DFT results

Formula  Space group  System  Method  Remark  Result
thortveitite-type Mn<sub>2</sub>P<sub>2</sub>O<sub>7</sub>  C2/m  H in an interstitial position  r²SCAN+U  -  binding energy of an extra hydrogen atom to the host lattice -1.79 eV; effective volume of one added hydrogen atom 6.2 Å^3; net cell magnetic moment change ΔM for one added H atom 1 μB
CrMoAs22Te12Se24  P1  -  r²SCAN+rVV10  -  bulk modulus K 28 GPa
GdTi<sub>4</sub>C<sub>2</sub>O<sub>4</sub>  Cmc2<sub>1</sub>  He in an interstitial position  DFT (r2SCAN)  -  binding energy of an extra helium atom to the host lattice -2.49 eV; effective volume of one added helium atom 7.0 Å^3; net cell magnetic moment change ΔM for one added He atom -0.22 μB
ZrPt<sub>5</sub>Al  P4/mmm  -  DFT (r2SCAN)  -  mean atomic volume 16.2 Å³/atom
Zn<sub>4</sub>O<sub>3</sub>S  I-42m  -  DFT (r2SCAN)  -  mass per unit volume 5.27 g/cc; formation energy with respect to competing phases 67 meV/atom; E<sub>coh</sub> 3.55 eV/atom
Ba<sub>26</sub>LuO<sub>26</sub>N  Fm-3m  -  r²SCAN0  -  calculated energy gap 3.15 eV
Ag3Sc2V3O12  Ia-3d  -  DFT (r2SCAN)  -  shear modulus G 30 GPa; Young modulus 81 GPa
KCu<sub>3</sub>Zr<sub>2</sub>O<sub>6</sub>(11-22)  P6<sub>3</sub>/mcm  -  DFT (r2SCAN)  -  E<sub>surf</sub> 0.87 J m⁻²
LaFeSi<sub>2</sub>  Cmcm  -  DFT (r2SCAN)  -  mean atomic volume 18.6 Å³/atom
NaAlGeTe<sub>4</sub>  I-4  -  r²SCAN+rVV10  -  mean atomic volume 33.6 Å³/atom
LiCoC4O4  P-43m  (110) surface  r²SCAN+rVV10  -  electron affinity at the semilocal level 2.11 eV; depth of the valence band maximum below the vacuum level in semilocal DFT 6.54 eV
K<sub>2</sub>Sc<sub>9</sub>Te<sub>10</sub>  P-3m1  -  r²SCAN+rVV10  -  heat of formation -1.30 eV/atom
La<sub>2</sub>RuSi<sub>3</sub>  Fmmm  -  DFT (r2SCAN)  -  mean atomic volume 21.8 Å³/atom
IrPtZn<sub>2</sub>  Fm-3m  -  DFT (r2SCAN)  -  net spin moment 0.00 Bohr magnetons per atom
GeSiB5  P21/c  (20-1) surface  DFT (r2SCAN)  -  E<sub>surf</sub> 2.39 J m⁻²
Ni2Ir3Pt3  P4/mmm  -  DFT (r2SCAN)  the magnetic order is undecided  net spin moment 0.35 Bohr magnetons per atom
CaZr<sub>4</sub>Al<sub>2</sub>C<sub>3</sub>(0001)  P-3m1  -  DFT (r2SCAN)  -  work function φ 2.93 eV
NdMgSi<sub>2</sub>(110)  I4<sub>1</sub>/amd  -  DFT (r2SCAN)  -  E<sub>surf</sub> 1.05 J m⁻²
LiMn<sub>3</sub>Nb<sub>8</sub>O<sub>16</sub>  P2  -  DFT (r2SCAN)  -  mass per unit volume 5.96 g/cc; E<sub>coh</sub> 6.34 eV/atom; density of states at the Fermi level 0.119 per eV per atom
MgAlO(BO<sub>3</sub>)  Pmc2<sub>1</sub>  -  DFT (r2SCAN)  -  heat of formation -2.99 eV/atom
PbZn<sub>6</sub>Pd<sub>7</sub>F<sub>42</sub>  R-3  -  r²SCAN0  -  net spin moment 0.00 Bohr magnetons per atom
TaWSe<sub>4</sub>  P-3m1  -  rVV10  -  mean atomic volume 22.1 Å³/atom
Au<sub>4</sub>SnS<sub>2</sub>F<sub>4</sub>  P4/mnc  -  r²SCAN+rVV10  -  mass per unit volume 6.74 g/cc; formation energy with respect to competing phases 286 meV/atom; E<sub>coh</sub> 3.54 eV/atom
ScAlO3  P63cm  -  hybrid DFT (HSE06)  -  calculated energy gap 6.35 eV
Li7AgCo8C32O32  Cm  -  hybrid DFT (HSE06)  -  bandgap calculated with spin–orbit coupling (SOC) 3.87 eV
LaYS<sub>2</sub>F<sub>2</sub>  P6<sub>3</sub>mc  -  r²SCAN+rVV10  -  net spin moment 0.00 Bohr magnetons per atom
Ga<sub>8</sub>C<sub>3</sub>N<sub>4</sub>  R-3m  -  DFT (r2SCAN)  -  heat of formation -0.06 eV/atom
Al<sub>38</sub>VN<sub>39</sub>  P31m  -  DFT (r2SCAN)  the magnetic order is undecided  net spin moment 0.03 Bohr magnetons per atom
LiBaScS<sub>3</sub>  Cmcm  -  DD-r²SCANH with spin-orbit coupling  -  DD-r2SCANH minimum direct gap minus fundamental gap 0.26 eV
ordered Sr<sub>0.5</sub>Ca<sub>1.5</sub>O<sub>3</sub>(001)  P4/nmm  -  band alignment in G0W0 (on r²SCAN's bands)  the crystal distorts in a learned potential  IP (G0W0, most stable surface) 6.67 eV; depth of the G0W0 conduction band minimum below the vacuum level at the most stable surface 0.92 eV
Sr<sub>6</sub>Bi<sub>2</sub>Te<sub>3</sub>(021)  C2/m  -  r²SCAN+rVV10  -  E<sub>surf</sub> 0.49 J m⁻²
ScSiTeSe<sub>2</sub>  P-1  -  an optimally tuned hybrid (PBE-based, with a spin-orbit correction)  -  calculated difference between the minimum direct gap and the fundamental gap with the optimally tuned hybrid functional 0.23 eV